Computed values

Within r²SCAN, the TiAl2/AlN(10-10) metal-semiconductor junction is found to have an areal energy density of the interface of 2.14 J/m^2.

Within r2SCAN with HSE06 band edges, VCoSi on 6H-SiC(000-1) (remark: this method failed its lab check) is found to have a barrier height ΦBn of 1.06 eV and a barrier height ΦBp of 1.85 eV.